{"compound": "Sr2Pd3ZnGe4", "space_group": "P-4m2", "system": "ε_[001] = +1%, uniaxial", "method": "AM05", "average DOS within approximately ±0.2 eV of the Fermi level [states/eV per atom]": 0.462}
{"compound": "Sc3CoAl", "space_group": "P63/mmc", "system": "in the unit cell of Sc3CoIn", "method": "DFT-PBEsol", "average DOS within approximately ±0.2 eV of the Fermi level [states/eV per atom]": 0.953}
{"compound": "LaRu2FeO6", "space_group": "R3", "system": "+2.4% biaxial strain in the (0001) plane", "method": "DFT (r2SCAN)", "average DOS within approximately ±0.2 eV of the Fermi level [states/eV per atom]": 0.425, "spin polarization near the Fermi level [%]": -99.70, "maximum spin magnetic moment on a single atom [Bohr magnetons]": 3.910, "strain energy [meV atom⁻¹]": 9.912, "average of the two in-plane principal stresses (tension taken as positive) [GPa]": 5.925}
{"compound": "ZrNi2As2", "space_group": "I4/mmm", "method": "AM05", "average DOS within approximately ±0.2 eV of the Fermi level [states/eV per atom]": 0.510}
{"compound": "V3Pd2Pt", "space_group": "P4/mmm", "system": "ε_[110] = +0.8%, uniaxial", "method": "DFT (LDA)", "average DOS within approximately ±0.2 eV of the Fermi level [states/eV per atom]": 0.889}
{"compound": "NbV4Co", "space_group": "F-43m", "method": "HISS", "average DOS within approximately ±0.2 eV of the Fermi level [states/eV per atom]": 0.479, "spin polarization near the Fermi level [%]": -12.60, "maximum spin magnetic moment on a single atom [Bohr magnetons]": 2.207}
{"compound": "Rh4Fe", "space_group": "R-3m", "method": "DFT-PBEsol", "average DOS within approximately ±0.2 eV of the Fermi level [states/eV per atom]": 1.279, "spin polarization near the Fermi level [%]": -5.19, "shear modulus (VRH average) [GPa]": 151.5, "modulus of elasticity (Hill average) [GPa]": 381.6, "C11 [GPa]": 498.2, "C12 [GPa]": 161.9}
{"compound": "YCuGa", "space_group": "C2/m", "system": "in the unit cell of YAgGa", "method": "PBEsol+SOC", "average DOS within approximately ±0.2 eV of the Fermi level [states/eV per atom]": 0.563}
{"compound": "GaBiSe4", "space_group": "Cmmm", "method": "DFT (r2SCAN)", "average DOS within approximately ±0.2 eV of the Fermi level [states/eV per atom]": 0.810}
{"compound": "TaZrCoSi2", "space_group": "C2/m", "method": "DFT (LDA)", "average DOS within approximately ±0.2 eV of the Fermi level [states/eV per atom]": 0.481}
{"compound": "Cr3Si-type V3Ge", "system": "uniaxial strain ∥ [110]: +3%, transverse dimensions constant", "method": "DFT-PBEsol", "average DOS within approximately ±0.2 eV of the Fermi level [states/eV per atom]": 1.473, "strain energy [meV atom⁻¹]": 8.829, "longitudinal stress in uniaxial tension (+) or compression (−) [GPa]": 7.686}
{"compound": "InSe", "space_group": "I4/mmm", "method": "DFT-PBEsol", "average DOS within approximately ±0.2 eV of the Fermi level [states/eV per atom]": 0.164, "mean Fermi velocity ⟨vF⟩ [10⁵ m/s]": 5.069}
{"compound": "LuCuBi2", "space_group": "P4/nmm", "method": "r2SCAN+SOC", "average DOS within approximately ±0.2 eV of the Fermi level [states/eV per atom]": 0.296}
{"compound": "HfZr3Mo2Si4", "space_group": "Amm2", "method": "r2SCAN+SOC", "average DOS within approximately ±0.2 eV of the Fermi level [states/eV per atom]": 0.323}
{"compound": "Si2CGe", "space_group": "Pmc21", "system": "(100) plane strained biaxially by -0.5%", "method": "PBEsol+SOC", "average DOS within approximately ±0.2 eV of the Fermi level [states/eV per atom]": 0.076}
{"compound": "TaS2", "space_group": "R-3m", "system": "ε_[11-20] = -2%, uniaxial", "method": "HSE03", "average DOS within approximately ±0.2 eV of the Fermi level [states/eV per atom]": 0.425, "mean Fermi velocity ⟨vF⟩ [10⁵ m/s]": 6.101}
{"compound": "Ca6AlGaO2", "space_group": "Fm-3m", "method": "DFT (r2SCAN)", "average DOS within approximately ±0.2 eV of the Fermi level [states/eV per atom]": 0.667}
{"compound": "InTaNi2", "space_group": "P4/mmm", "system": "in the unit cell of AlTaNi2", "method": "mBEEF", "average DOS within approximately ±0.2 eV of the Fermi level [states/eV per atom]": 0.704, "mean Fermi velocity ⟨vF⟩ [10⁵ m/s]": 4.777}
{"compound": "Au2NiSn", "space_group": "R3m", "system": "[1-100], [0001] shear strain component = +1.8%", "method": "HISS", "average DOS within approximately ±0.2 eV of the Fermi level [states/eV per atom]": 0.335, "mean Fermi velocity ⟨vF⟩ [10⁵ m/s]": 9.549, "strain energy [meV atom⁻¹]": 0.320, "shear stress [GPa]": 0.257}
{"compound": "LaCuGe", "space_group": "P-6m2", "system": "in the unit cell of UCuGe", "method": "rVV10", "average DOS within approximately ±0.2 eV of the Fermi level [states/eV per atom]": 0.577, "mean Fermi velocity ⟨vF⟩ [10⁵ m/s]": 3.137}
{"compound": "AuSnSb", "space_group": "F-43m", "method": "AM05+SOC", "remark": "doubtful", "average DOS within approximately ±0.2 eV of the Fermi level [states/eV per atom]": 0.336}
{"compound": "Sn4Si2TeSe", "space_group": "P-6m2", "method": "HSE12", "average DOS within approximately ±0.2 eV of the Fermi level [states/eV per atom]": 0.318}
{"compound": "Cu4MgSn", "space_group": "C2/m", "method": "DFT-PBEsol", "average DOS within approximately ±0.2 eV of the Fermi level [states/eV per atom]": 0.256}
{"compound": "Nb3Rh", "space_group": "Pm-3n", "method": "DFT-PBEsol", "average DOS within approximately ±0.2 eV of the Fermi level [states/eV per atom]": 0.786, "shear modulus (VRH average) [GPa]": 92.40, "modulus of elasticity (Hill average) [GPa]": 243.2, "C11 [GPa]": 407.9, "C12 [GPa]": 126.4, "C44 [GPa]": 69.27}
{"compound": "InGa3N3Sb", "space_group": "Cm", "system": "+1.2% biaxial strain in the (001) plane", "method": "AM05", "remark": "doubtful", "average DOS within approximately ±0.2 eV of the Fermi level [states/eV per atom]": 0.153, "strain energy [meV atom⁻¹]": 1.344}
{"compound": "Hf5ZrZn2O2", "space_group": "Amm2", "system": "at 16 GPa", "method": "DFT-PBEsol", "average DOS within approximately ±0.2 eV of the Fermi level [states/eV per atom]": 0.633}
{"compound": "SrPd3Li2", "space_group": "P6/mmm", "method": "M11-L", "average DOS within approximately ±0.2 eV of the Fermi level [states/eV per atom]": 0.225}
{"compound": "TaIr3Ga2", "space_group": "P4/mmm", "system": "5 GPa", "method": "r2SCAN+rVV10", "average DOS within approximately ±0.2 eV of the Fermi level [states/eV per atom]": 0.250}
{"compound": "Nb3Si2", "space_group": "P4/mbm", "system": "5 GPa", "method": "DFT-PBEsol", "remark": "doubtful: the average over energy may be far from the value at the Fermi level itself, and can even change the other way", "average DOS within approximately ±0.2 eV of the Fermi level [states/eV per atom]": 0.692}
{"compound": "V2Re7", "space_group": "P-3m1", "system": "(0001) plane strained biaxially by -1.6%", "method": "DFT-PBEsol", "average DOS within approximately ±0.2 eV of the Fermi level [states/eV per atom]": 0.774, "strain energy [meV atom⁻¹]": 13.64, "average of the two in-plane principal stresses (tension taken as positive) [GPa]": -9.957}
{"compound": "orthorhombic perovskite SrMoO3", "space_group": "Imma", "system": "[100], [001] shear strain component = +2.25%", "method": "AM05+U", "remark": "doubtful", "average DOS within approximately ±0.2 eV of the Fermi level [states/eV per atom]": 0.402}
{"compound": "FePd6Sb", "space_group": "P4/mmm", "method": "LDA (VWN)", "average DOS within approximately ±0.2 eV of the Fermi level [states/eV per atom]": 0.728, "spin polarization near the Fermi level [%]": -45.45, "maximum spin magnetic moment on a single atom [Bohr magnetons]": 3.272}